First-principles data

Within DD-RSH-CAM, a Si interstitial in Mg₂SiO₄ [P3̄m1] (remark: further charges may be stable) is found to have a transition level (4+/2+) above Ev of 4.80 eV, a transition level (4+/2+) below Ec of 4.31 eV, a transition level (2+/0) above Ev of 6.58 eV and a transition level (2+/0) below Ec of 2.53 eV. O vacancy in SrZr4(PO4)6 [R-3] (site 18f at 0.0 0.18 0.09) was studied in HSE06, where its transition level (2+/0) above Ev equals 3.25 eV, its transition level (2+/0) below Ec equals 3.16 eV, its acceptor level (0/−) above Ev equals 5.66 eV and its acceptor level (0/−) below Ec equals 0.76 eV. A substitutional Li impurity at the Sr site in SrZn₂As₂ [P3̄m1] was studied in r2SCAN with HSE06 band edges, where its acceptor level (0/−) above Ev equals 0.01 eV and its acceptor level (0/−) below Ec equals 1.13 eV. A substitutional Li impurity at the Zn site in CaZn₃O₄ [Cm] (site 2a: 0.24 0 0.89) was studied in r2SCAN with HSE06 band edges, where its acceptor level (0/−) above Ev equals 0.92 eV and its acceptor level (0/−) below Ec equals 2.10 eV.